First-principles data

Q: What does DFT (PBEsol) give for MgCdSSe (space group Pmm2, no. 25) (at a pressure of 1 GPa)?
A: The volume is 25 Å³/atom.

Q: What does AM05 give for CaLiIn5 (space group P4/mmm)?
A: The volume is 24 Å³/atom.